{"formula": "gas-phase silylation TaCp(CO)4 + SiH4 → Ta(SiH3)(CO)4 + CpH", "xc": "ωB97X-D3(BJ)", "remark": "an atom bridges the metal and another atom in the product", "reaction entropy at 298 K and 1 bar [J/(mol K)]": 40.6, "zero-point contribution to the reaction enthalpy [kJ/mol]": 3.2}
{"formula": "the gas-phase protolysis Nb((CH3)3CN)(N(CH3)2)3 + CH3CH(CH3)OH → Nb(CH3CH(CH3)O)((CH3)3CN)(N(CH3)2)2 + HN(CH3)2", "xc": "ωB97X-D3(BJ)", "reaction entropy at 298 K and 1 bar [J/(mol K)]": 0.9, "zero-point contribution to the reaction enthalpy [kJ/mol]": 1.9}
{"formula": "Ti(CH3)Cl3 + Zn(C2H5)2 → Ti(C2H5)Cl3 + Zn(C2H5)(CH3) (gas-phase ligand exchange)", "xc": "ωB97X-D3(BJ)", "reaction entropy at 298 K and 1 bar [J/(mol K)]": 11.4, "zero-point contribution to the reaction enthalpy [kJ/mol]": -0.6}
{"formula": "gas-phase proton-transfer reaction RhHF5 + H2 → RhH2F4 + HF", "xc": "ωB97X-D3(BJ)", "remark": "a species has a lower, rearranged form; a species is a high-lying quartet, not what would really form", "reaction entropy at 298 K and 1 bar [J/(mol K)]": 30.9, "zero-point contribution to the reaction enthalpy [kJ/mol]": -3.4}
{"formula": "the gas-phase protolysis Ru(acac)3 + HCl → Ru(acac)2Cl + Hacac", "case": "Hacac: acetylacetone (enol), acac: acetylacetonate", "xc": "ωB97X-D3(BJ)", "reaction entropy at 298 K and 1 bar [J/(mol K)]": 58.0, "zero-point contribution to the reaction enthalpy [kJ/mol]": 9.6}
{"formula": "ligand-exchange channel of the gas-phase RhCl3 + SiH3N(CH3)2 reaction leading to Rh(N(CH3)2)Cl2 + SiH3Cl", "xc": "ωB97X-D3(BJ)", "remark": "a ground state's spin is unsure", "reaction entropy at 298 K and 1 bar [J/(mol K)]": 7.0, "zero-point contribution to the reaction enthalpy [kJ/mol]": -2.7}
{"formula": "gas-phase proton-transfer reaction HfCl4 + CH3SH → Hf(CH3S)Cl3 + HCl", "xc": "ωB97X-D3(BJ)", "reaction entropy at 298 K and 1 bar [J/(mol K)]": -5.5, "zero-point contribution to the reaction enthalpy [kJ/mol]": -4.0}
{"formula": "gas-phase protolysis Nb((CH3)3CN)(N(CH3)2)3 + HI → Nb((CH3)3CN)(N(CH3)2)2I + HN(CH3)2", "xc": "ωB97X-D3(BJ)", "reaction entropy at 298 K and 1 bar [J/(mol K)]": 31.8, "zero-point contribution to the reaction enthalpy [kJ/mol]": 17.0}
{"formula": "gas-phase protolysis Ru(EtCp)(dmpd) + HCOOH → Ru(HCOO)(dmpd) + EtCpH", "case": "EtCpH: 1-ethylcyclopentadiene, dmpd: 2,4-dimethylpentadienyl", "xc": "ωB97X-D3(BJ)", "reaction entropy at 298 K and 1 bar [J/(mol K)]": 32.3, "zero-point contribution to the reaction enthalpy [kJ/mol]": -4.2}
{"formula": "gas-phase reaction Al(CH3CH(CH3)O)(CH3)2 + Si(NH2)(OSiH3)3 → Al(CH3CH(CH3)O)(CH3)(NH2) + Si(CH3)(OSiH3)3", "case": "second reactant: a molecular model of an amino group on oxide; surface modeled: silicon oxynitride", "xc": "ωB97X-D3(BJ)", "reaction entropy at 298 K and 1 bar [J/(mol K)]": -41.1, "zero-point contribution to the reaction enthalpy [kJ/mol]": 4.3}
{"formula": "gas-phase proton-transfer reaction SiHCl2NH2 + NH3 → SiCl2(NH2)2 + H2", "xc": "ωB97X-D3(BJ)", "reaction entropy at 298 K and 1 bar [J/(mol K)]": -42.6, "zero-point contribution to the reaction enthalpy [kJ/mol]": -15.4}
{"formula": "the gas-phase protolysis Zr(N(CH3)2)4 + HCl → Zr(N(CH3)2)3Cl + HN(CH3)2", "xc": "ωB97X-D3(BJ)", "reaction entropy at 298 K and 1 bar [J/(mol K)]": 16.3, "zero-point contribution to the reaction enthalpy [kJ/mol]": 18.1}
{"formula": "gas-phase abstraction from PtCl2(CO)2 by GeH3 to form PtCl(CO)2 and GeH3Cl", "xc": "ωB97X-D3(BJ)", "reaction entropy at 298 K and 1 bar [J/(mol K)]": 25.8, "zero-point contribution to the reaction enthalpy [kJ/mol]": 3.3}
{"formula": "MoBr4 + AlI3 → MoBr3I + AlBrI2 (gas-phase ligand exchange)", "xc": "ωB97X-D3(BJ)", "reaction entropy at 298 K and 1 bar [J/(mol K)]": 19.5, "zero-point contribution to the reaction enthalpy [kJ/mol]": 0.1}
{"formula": "gas-phase proton-transfer reaction MoO(CH3O)Cl3 + CH3OH → MoO(CH3O)2Cl2 + HCl", "xc": "ωB97X-D3(BJ)", "reaction entropy at 298 K and 1 bar [J/(mol K)]": -32.0, "zero-point contribution to the reaction enthalpy [kJ/mol]": -8.7}
{"formula": "NbH3Cl2 + BH3 → NbH4Cl + BH2Cl (gas-phase ligand exchange)", "xc": "ωB97X-D3(BJ)", "reaction entropy at 298 K and 1 bar [J/(mol K)]": 22.5, "zero-point contribution to the reaction enthalpy [kJ/mol]": -2.9}
{"formula": "the gas-phase protolysis Si(CH3)2(N(CH3)2)(NH2) + NH3 → Si(CH3)(N(CH3)2)(NH2)2 + CH4", "xc": "ωB97X-D3(BJ)", "reaction entropy at 298 K and 1 bar [J/(mol K)]": -14.7, "zero-point contribution to the reaction enthalpy [kJ/mol]": 1.2}
{"formula": "gas-phase reaction Ru(cyclo[CHCHCHCHN])(EtCp) + Si(OH)3(Si(OH)3) → Ru(Si(OH)3)(EtCp) + Si(OH)3(cyclo[NCHCHCHCH])", "case": "second reactant: a molecular model of an oxygen vacancy, which is an Si-Si bond; surface modeled: silica", "xc": "ωB97X-D3(BJ)", "remark": "the new group bends back onto the metal, which a surface may not allow", "reaction entropy at 298 K and 1 bar [J/(mol K)]": 14.1, "zero-point contribution to the reaction enthalpy [kJ/mol]": -1.3}
{"formula": "gas-phase oxygen transfer Ir(EtCp)(CO) + N2O → IrO(EtCp)(CO) + N2", "xc": "ωB97X-D3(BJ)", "reaction entropy at 298 K and 1 bar [J/(mol K)]": -24.3, "zero-point contribution to the reaction enthalpy [kJ/mol]": -4.0}
{"formula": "gas-phase ligand exchange InF3 + Si(CH3)3(N(CH3)2) → In(N(CH3)2)F2 + SiF(CH3)3", "xc": "ωB97X-D3(BJ)", "reaction entropy at 298 K and 1 bar [J/(mol K)]": 4.6, "zero-point contribution to the reaction enthalpy [kJ/mol]": -0.5}
{"formula": "gas-phase abstraction Ru(C6H6)(chd) + Br → Ru(cyclo[CH2CHCHCHCHCH])(C6H6) + HBr", "case": "chd: 1,3-cyclohexadiene", "xc": "ωB97X-D3(BJ)", "reaction entropy at 298 K and 1 bar [J/(mol K)]": 30.1, "zero-point contribution to the reaction enthalpy [kJ/mol]": -20.2}
{"formula": "the gas-phase ligand exchange HfH3F + AlH3 → HfH4 + AlH2F", "xc": "ωB97X-D3(BJ)", "reaction entropy at 298 K and 1 bar [J/(mol K)]": -0.6, "zero-point contribution to the reaction enthalpy [kJ/mol]": -0.1}
{"formula": "gas-phase reaction RuH2(PF3)4 → RuH(PF3)4 + H", "xc": "PBE0-D3(BJ)", "remark": "not checked against measurements", "reaction entropy at 298 K and 1 bar [J/(mol K)]": 122}
{"formula": "gas-phase reaction Ru(cyclo[CHCHCHCHN])(EtCp) + C6H5OH → Ru(OC6H5)(cyclo[CHCHCHCHN]) + EtCpH", "case": "second reactant: a molecular model of a phenolic hydroxyl; surface modeled: an oxidised carbon mask, or a resist; EtCpH: 1-ethylcyclopentadiene", "xc": "ωB97X-D3(BJ)", "remark": "the new group bends back onto the metal, which a surface may not allow", "reaction entropy at 298 K and 1 bar [J/(mol K)]": 17.6, "zero-point contribution to the reaction enthalpy [kJ/mol]": -7.7}
{"formula": "the gas-phase insertion SiF4 + SiHCl → SiHClFSiF3", "xc": "ωB97X-D3(BJ)", "reaction entropy at 298 K and 1 bar [J/(mol K)]": -137.8, "zero-point contribution to the reaction enthalpy [kJ/mol]": 9.6}
{"formula": "Rh(CH2CHCH2)(CO)2 + In(CH3)3 → Rh(CH3)(CO)2 + In(CH2CHCH2)(CH3)2 (gas-phase ligand exchange)", "xc": "ωB97X-D3(BJ)", "reaction entropy at 298 K and 1 bar [J/(mol K)]": 27.6, "zero-point contribution to the reaction enthalpy [kJ/mol]": -3.5}
{"formula": "the gas-phase abstraction Al(CH3CH(CH3)O)(CH3)2 + CF3 → Al(CH3C(CH3)O)(CH3)2 + CHF3", "xc": "ωB97X-D3(BJ)", "reaction entropy at 298 K and 1 bar [J/(mol K)]": 1.0, "zero-point contribution to the reaction enthalpy [kJ/mol]": -2.0}
{"formula": "Hf(CH3O)2(CH3)2 + Al(CH3)3 → Hf(CH3O)(CH3)3 + Al(CH3O)(CH3)2 (gas-phase ligand exchange)", "xc": "ωB97X-D3(BJ)", "reaction entropy at 298 K and 1 bar [J/(mol K)]": 6.6, "zero-point contribution to the reaction enthalpy [kJ/mol]": -2.2}
{"formula": "gas-phase reaction TiBr4 + NH3 → TiBr3(NH2) + HBr", "xc": "PBE0-D3(BJ)", "remark": "not checked against measurements", "reaction entropy at 298 K and 1 bar [J/(mol K)]": 26}
{"formula": "gas-phase oxidative addition Pt(acac)2 + CH3OH → PtH(CH3O)(acac)2", "case": "acac: acetylacetonate", "xc": "ωB97X-D3(BJ)", "reaction entropy at 298 K and 1 bar [J/(mol K)]": -159.1, "zero-point contribution to the reaction enthalpy [kJ/mol]": 0.7}
{"formula": "the gas-phase ligand exchange Ti(N(CH3)2)3Cp + Al(CH3)3 → Ti(N(CH3)2)2(CH3)Cp + Al(N(CH3)2)(CH3)2", "xc": "ωB97X-D3(BJ)", "reaction entropy at 298 K and 1 bar [J/(mol K)]": -5.4, "zero-point contribution to the reaction enthalpy [kJ/mol]": 3.7}
{"formula": "gas-phase proton-transfer reaction GaH(CH3)2 + H2 → GaH2(CH3) + CH4", "xc": "ωB97X-D3(BJ)", "reaction entropy at 298 K and 1 bar [J/(mol K)]": 13.6, "zero-point contribution to the reaction enthalpy [kJ/mol]": 14.3}